{"formula": "In₃Ga₃Sb₂As₄ (010)", "sg": "Cm", "case": "19.2 Å thick film", "xc": "DFT (PBE)", "remark": "doubtful: it includes the strain energy of another functional's geometry", "surface energy [J/m²]": 0.5}
{"formula": "MgTe", "sg": "Fm-3m", "case": "(110) surface, 16.7 Å film", "xc": "DFT (r2SCAN)", "surface energy [J/m²]": 0.5}